First-principles data

r2SCAN+rVV10 predicts that one H2 molecule in amorphous silicon oxycarbide with 9% C and no H (modelled as Si42C10O64) (remark: not checked against measurements; the glass is a bond-switching model) has a median permeation barrier over 5 cells (highest point on the lowest-barrier path through the glass, relative to the free gas) of 0.13 eV, an activation energy for permeation with ZPE correction (peak of the most favourable route through the glass, measured from the free gas, median across 5 cells) of 0.25 eV, a median migration energy E_m of 5 model cells (deepest site to the peak of the lowest-barrier path across the glass) of 0.26 eV and a zero-point-corrected migration barrier (maximum along the most favorable pathway through the glass, referenced to the deepest site, median of 5 simulation cells) of 0.33 eV.
PBE0-D3(BJ) on r2SCAN+rVV10 geometries gives one Cl2 molecule in porous organosilicate glass (SiCOH) with a CH3:Si ratio of 2:3 (Si₂₇C₁₈O₄₅H₅₄ model) (remark: not checked against measurements; the glass is a bond-switching model; for the intact gas, which may also react with the glass; in some cells what the saddle joins is unconfirmed, or one of the path's saddles is unconfirmed, so the barrier may be too low, or the top is approximate, as no saddle converged, or a lower path may be missing, or the barrier is only a lower bound for its path) a median permeation barrier over 5 cells (highest point on the lowest-barrier path through the glass, relative to the free gas) of -0.26 eV and a median migration energy E_m of 5 model cells (deepest site to the peak of the lowest-barrier path across the glass) of 0.17 eV.
rev-vdW-DF2 on r2SCAN+rVV10 geometries predicts that one HF molecule in amorphous SiO₂ (densified) (at one supercell's bottleneck, ringed by 10 Si and 10 O atoms and centred 1.78 Å from the nearest atom of the empty host, with a closest H–O contact of 1.57 Å) (remark: not checked against measurements; the glass is a bond-switching model) has a permeation barrier (highest point on the lowest-barrier path through the glass, relative to the free gas) of 0.74 eV and a migration barrier from the lowest-energy site to the highest saddle point on the most favorable path through the glass of 1.09 eV.
r2SCAN on r2SCAN+rVV10 geometries predicts that one He atom in amorphous SiOCN with 11% H (modelled as Si40O40N18C10H14) (at one cell's bottleneck, in a ring of 9 Si, 1 C, 3 N and 5 O atoms, centred 2.14 Å from the nearest atom of the undisturbed glass, closest contact He to H 2.19 Å) (remark: not checked against measurements; the glass is a bond-switching model) has a permeation barrier (highest point on the lowest-barrier path through the glass, relative to the free gas) of 0.34 eV and a migration barrier from the lowest-energy site to the highest saddle point on the most favorable path through the glass of 0.34 eV.
PBE0-D3(BJ) on r2SCAN+rVV10 geometries predicts that one H2O molecule in organosilicate glass (SiCOH) with one methyl group to each Si (modelled as Si22C22O33H66) (at one cell's bottleneck, centred 1.41 Å from the nearest atom of the undisturbed glass, closest contact H to O 2.10 Å) (remark: not checked against measurements; the glass is a bond-switching model) has a permeation barrier (highest point on the lowest-barrier path through the glass, relative to the free gas) of 0.13 eV and a migration barrier from the lowest-energy site to the highest saddle point on the most favorable path through the glass of 0.54 eV.
PBE0-D3(BJ) on r2SCAN+rVV10 geometries predicts that one N2 molecule in amorphous phosphosilicate with a 1:8 phosphorus-to-silicon atom ratio (represented by Si₃₂P₄O₇₄) (at one supercell's bottleneck, ringed by 9 Si and 9 O atoms and centred 1.45 Å from the nearest atom of the empty host, with a closest N–O contact of 2.60 Å) (remark: not checked against measurements; the glass is a bond-switching model) has a permeation barrier (highest point on the lowest-barrier path through the glass, relative to the free gas) of 1.07 eV and a migration barrier from the lowest-energy site to the highest saddle point on the most favorable path through the glass of 1.39 eV.
r2SCAN+rVV10 predicts that one H2 molecule in methyl-terminated OSG (SiCOH) with Me/Si ≈ 0.33 (Si₃₀C₁₀O₅₅H₃₀ cell) (at the bottleneck of one simulation cell, in a ring of 11 Si and 11 O, centered 1.76 Å from the nearest atom of the unperturbed glass, shortest contact H–H 2.01 Å) (remark: not checked against measurements; the glass is a bond-switching model) has a permeation barrier (highest point on the lowest-barrier path through the glass, relative to the free gas) of 0.32 eV, a migration barrier from the lowest-energy site to the highest saddle point on the most favorable path through the glass of 0.44 eV and a ZPE correction to the activation energy of permeation of 0.09 eV.
r2SCAN on r2SCAN+rVV10 geometries predicts that one NH3 molecule in a-SiC:H with 42 at.% H (modeled as Si₄₀C₄₄H₆₀) (closest guest–host pair H···H at 1.69 Å, in one cell's bottleneck centred 1.47 Å from the nearest atom of the glass without the guest) (remark: not checked against measurements; the glass is a bond-switching model; a lower path may be missing) has a permeation barrier (highest point on the lowest-barrier path through the glass, relative to the free gas) of 1.13 eV and a migration barrier from the lowest-energy site to the highest saddle point on the most favorable path through the glass of 1.27 eV.
r2SCAN on r2SCAN+rVV10 geometries gives one HCl molecule in a-C:H network whose H atomic fraction is 36% (represented by C₉₆H₅₄) (remark: not checked against measurements; the glass is a bond-switching model; for the intact gas, which may also react with the glass; in some cells a lower path may be missing) a median permeation barrier over 5 cells (highest point on the lowest-barrier path through the glass, relative to the free gas) of 2.52 eV and a median migration energy E_m of 5 model cells (deepest site to the peak of the lowest-barrier path across the glass) of 2.47 eV.
r2SCAN+rVV10 predicts that one CH4 molecule in amorphous silicon nitride with 20 at.% incorporated H (SiN:H, simulated as Si₄₄N₆₂H₂₆) (at one supercell's bottleneck, ringed by 6 Si and 6 N atoms and centred 0.89 Å from the nearest atom of the empty host, with a closest H–N contact of 1.86 Å) (remark: not checked against measurements; the glass is a bond-switching model) has a permeation barrier (highest point on the lowest-barrier path through the glass, relative to the free gas) of 4.53 eV, a migration barrier from the lowest-energy site to the highest saddle point on the most favorable path through the glass of 4.97 eV and a ZPE correction to the activation energy of permeation of 0.15 eV.
PBE0-D3(BJ) on r2SCAN+rVV10 geometries gives one HCl molecule in OSG network (SiCOH) of composition Si₃₂C₁₆O₄₈H₃₂ whose bridging units are 25% CH₂ (remark: not checked against measurements; the glass is a bond-switching model; in some cells the top is approximate, as no saddle converged, or what the saddle joins is unconfirmed, or the barrier is only a lower bound for its path, or a lower path may be missing) a median permeation barrier over 5 cells (highest point on the lowest-barrier path through the glass, relative to the free gas) of 0.63 eV and a median migration energy E_m of 5 model cells (deepest site to the peak of the lowest-barrier path across the glass) of 1.10 eV.
r2SCAN+rVV10 gives one He atom in amorphous BN with sp² bonding (at the migration bottleneck of one model cell, inside a ring containing 8 B and 8 N, centre 2.03 Å from the nearest atom of the guest-free glass, minimum guest–host distance 2.17 Å (He–B)) (remark: not checked against measurements; the glass is a bond-switching model) a permeation barrier (highest point on the lowest-barrier path through the glass, relative to the free gas) of 0.39 eV, a migration barrier from the lowest-energy site to the highest saddle point on the most favorable path through the glass of 0.41 eV and a ZPE correction to the activation energy of permeation of 0.05 eV.
r2SCAN+rVV10 gives one Xe atom in amorphous SiO₂ with one OH group per six Si atoms (Si₃₆O₇₅H₆ model) (at one supercell's bottleneck, ringed by 10 Si and 10 O atoms and centred 2.01 Å from the nearest atom of the empty host, with a closest Xe–O contact of 2.88 Å) (remark: not checked against measurements; the glass is a bond-switching model) a permeation barrier (highest point on the lowest-barrier path through the glass, relative to the free gas) of 1.79 eV, a migration barrier from the lowest-energy site to the highest saddle point on the most favorable path through the glass of 2.21 eV and a ZPE correction to the activation energy of permeation of 0.01 eV.
r2SCAN+rVV10 predicts that one triplet O2 molecule in amorphous hydrogenated silicon carbonitride (a-SiCN:H) containing 39 at.% hydrogen (Si₃₆N₂₂C₂₈H₅₄ model) (at the migration bottleneck of one glass model, centred 2.02 Å from the nearest atom before gas insertion, tightest contact 2.09 Å from guest O to host H) (remark: not checked against measurements; the glass is a bond-switching model; the search can miss sites where the gas takes an electron or reacts) has a permeation barrier (highest point on the lowest-barrier path through the glass, relative to the free gas) of 0.22 eV, a migration barrier from the lowest-energy site to the highest saddle point on the most favorable path through the glass of 0.42 eV and a ZPE correction to the activation energy of permeation of 0.04 eV.
r2SCAN on r2SCAN+rVV10 geometries predicts that one N2 molecule in amorphous Si₂₈B₆P₄O₇₅ (BPSG, 3 B : 2 P : 14 Si) (at the bottleneck window of one cell, a ring made up of 7 Si, 1 B, 3 P and 11 O, centered 2.39 Å from the nearest atom of the guest-free glass, shortest contact r(N···O) = 2.58 Å) (remark: not checked against measurements; the glass is a bond-switching model) has a permeation barrier (highest point on the lowest-barrier path through the glass, relative to the free gas) of 0.75 eV and a migration barrier from the lowest-energy site to the highest saddle point on the most favorable path through the glass of 0.78 eV.
rev-vdW-DF2 on r2SCAN+rVV10 geometries predicts that one triplet O2 molecule in FSG (SiOF) with 7 at.% F (modeled as Si₃₆F₈O₆₈) (at the bottleneck of one simulation cell, in a ring of 8 Si and 8 O, centered 2.46 Å from the nearest atom of the unperturbed glass, shortest O–O contact 2.63 Å) (remark: not checked against measurements; the glass is a bond-switching model; the search can miss sites where the gas takes an electron or reacts; the top is approximate, as no saddle converged) has a permeation barrier (highest point on the lowest-barrier path through the glass, relative to the free gas) of 0.25 eV and a migration barrier from the lowest-energy site to the highest saddle point on the most favorable path through the glass of 0.49 eV.
rev-vdW-DF2 on r2SCAN+rVV10 geometries gives one Ne atom in amorphous HfSiO4 (at one cell's bottleneck, in a ring of 3 Hf, 2 Si and 5 O atoms, centred 2.01 Å from the nearest atom of the undisturbed glass, closest contact Ne to O 2.39 Å) (remark: not checked against measurements; a learned potential made the glass) a permeation barrier (highest point on the lowest-barrier path through the glass, relative to the free gas) of 0.94 eV and a migration barrier from the lowest-energy site to the highest saddle point on the most favorable path through the glass of 0.98 eV.
rev-vdW-DF2 on r2SCAN+rVV10 geometries predicts that one NH3 molecule in amorphous Si₂₈B₂₄N₅₄C₈H₁₀ cell representing SiBCN with 8 at.% H (at the bottleneck window of one cell, a ring made up of 3 Si, 4 B, 1 C and 6 N, centered 1.67 Å from the nearest atom of the guest-free glass, shortest contact r(H···N) = 1.84 Å) (remark: not checked against measurements; the glass is a bond-switching model; for the intact gas, which may also react with the glass; a lower path may be missing) has a permeation barrier (highest point on the lowest-barrier path through the glass, relative to the free gas) of 1.75 eV and a migration barrier from the lowest-energy site to the highest saddle point on the most favorable path through the glass of 2.69 eV.
r2SCAN on r2SCAN+rVV10 geometries gives one HF molecule in a-Si:H supercell of composition H₁₂Si₁₀₈ (hydrogen atomic fraction 10%) (at the bottleneck of one cell, ring of 10 Si atoms, centered 2.02 Å from the nearest atom of the unperturbed glass, shortest H–Si distance 2.22 Å) (remark: not checked against measurements; a learned potential made the glass; bonds of the glass change; for the intact gas, which may also react with the glass; another electronic state may be lower; one of the path's saddles is unconfirmed, so the barrier may be too low) a permeation barrier (highest point on the lowest-barrier path through the glass, relative to the free gas) of 2.49 eV and a migration barrier from the lowest-energy site to the highest saddle point on the most favorable path through the glass of 2.71 eV.
r2SCAN+rVV10 gives one Ar atom in Ta₂O₅ in non-crystalline form (at the migration bottleneck of one glass model, centred 1.24 Å from the nearest atom before gas insertion, tightest contact 2.64 Å from guest Ar to host O) (remark: not checked against measurements; a learned potential made the glass; bonds of the glass change; one of the path's saddles is unconfirmed, so the barrier may be too low) a permeation barrier (highest point on the lowest-barrier path through the glass, relative to the free gas) of 3.78 eV, a migration barrier from the lowest-energy site to the highest saddle point on the most favorable path through the glass of 3.14 eV and a ZPE correction to the activation energy of permeation of 0.03 eV.
r2SCAN on r2SCAN+rVV10 geometries predicts that one He atom in HfO₂ in non-crystalline form (at the migration bottleneck of one model cell, inside a ring containing 5 Hf and 5 O, centre 0.93 Å from the nearest atom of the guest-free glass, minimum guest–host distance 1.95 Å (He–Hf)) (remark: not checked against measurements; a learned potential made the glass; bonds of the glass change) has a permeation barrier (highest point on the lowest-barrier path through the glass, relative to the free gas) of 1.31 eV and a migration barrier from the lowest-energy site to the highest saddle point on the most favorable path through the glass of 1.03 eV.
rev-vdW-DF2 on r2SCAN+rVV10 geometries gives one H2O molecule in InGaZnO₄ in non-crystalline form (at the migration bottleneck of one glass model, centred 1.65 Å from the nearest atom before gas insertion, tightest contact 1.35 Å from guest H to host O) (remark: not checked against measurements; a learned potential made the glass; bonds of the glass change; for the intact gas, which may also react with the glass; the gas reacts beyond the saddle) a permeation barrier (highest point on the lowest-barrier path through the glass, relative to the free gas) of 2.76 eV and a migration barrier from the lowest-energy site to the highest saddle point on the most favorable path through the glass of 2.95 eV.